DFT results

1. GaBP$_2$ (P3m1, No. 156), (11$\bar{2}$0) face, 7.0-Å-thick slab: optB88-vdW conduction band minimum below the vacuum level 4.21 eV
2. litharge (PbO), free-standing 2D crystal, 2 layers thick: rev-vdW-DF2 conduction band minimum below the vacuum level 2.48 eV